First-principles data

We ran r2SCAN+rVV10 on Cs3Ta2OCl10 in I4/mmm, no. 139 and found that its formation energy relative to the convex hull is 1 meV per atom, its cohesive energy per atom is 4.31 eV atom⁻¹, its ρ_calc is 3.88 g/cc and its ΔHf (incl. SOC) is -2.124 eV atom⁻¹. We ran DFT-r2SCAN on AgAsO3 in R-3, no. 148 and found that its valence-band hole effective mass within the ab plane is 2.6 mₑ and its hole effective mass along the c axis is 1.1 mₑ. We ran DFT-r2SCAN on Ga5Al in Cmmm and found that its volume is 17.4 Å³ per atom. When thallium cadmium triiodide in Pnma, no. 62 is calculated with r2SCAN+rVV10, the stiffness coefficient c11 is 25.9 GPa, the stiffness coefficient c12 is 18.3 GPa, the stiffness coefficient c13 is 18.0 GPa, the stiffness coefficient c22 is 37.1 GPa, the stiffness coefficient c23 is 17.9 GPa and the stiffness coefficient c33 is 36.5 GPa. We ran DFT-r2SCAN on Ti5Nb2Pd in I4/mmm, no. 139 and found that its Ti 3d orbital occupancy per atom is 2.9, its occupied Ti 3d band center relative to the Fermi level is -1.24 eV, its Nb 4d orbital occupancy per atom is 4.6, its occupied Nb 4d band center relative to the Fermi level is -1.46 eV, its Pd 4d orbital occupancy per atom is 9.1 and its occupied Pd 4d band center relative to the Fermi level is -3.85 eV. We ran DFT-HSE06 on C6H8O4 in P-1 and found that its calculated bandgap is 4.64 eV. When Cs2KAlP2 in Ibam is calculated with r2SCAN+rVV10 shifted to the HSE06 gap, the zero-frequency electronic refractive index is 2.44, the optical dielectric constant is 5.96, the real part of the complex refractive index at 589 nm is 2.79, the birefringence in the long-wavelength limit is 0.057, the optical birefringence at 589 nm is 0.123 and the energy at which direct absorption first reaches 1 per micrometre is 2.03 eV. When TlAgF5 in Immm, no. 71 is calculated with r2SCAN shifted to the HSE06 gap, the zero-frequency electronic refractive index is 1.77, the optical dielectric constant is 3.13, the real part of the complex refractive index at 589 nm is 1.94, the birefringence in the long-wavelength limit is 0.249, the optical birefringence at 589 nm is 0.378 and the energy at which direct absorption first reaches 1 per micrometre is 2.73 eV.